Computed values

[r²SCAN+rVV10] MnYCsSe3 (space group Cmcm, No. 63): shortest Mn–Se distance = 2.48 Å, shortest Y–Se distance = 2.88 Å, shortest Cs–Se distance = 3.61 Å
[r2SCAN] Ru3Tb2Si5 (space group Ibam, No. 72): shortest Ru–Si distance = 2.37 Å, shortest Tb–Si distance = 2.96 Å